atomic F adsorbed on bare WC(0001), ending in W, adsorbate loading of 1.14 per nm² by r²SCAN+rVV10 → shortest F(adsorbate)-W(surface) bond length 2.20 Å
F adatom on W(110) by rev-vdW-DF2 → shortest adsorbate-to-substrate F–W bond distance 2.14 Å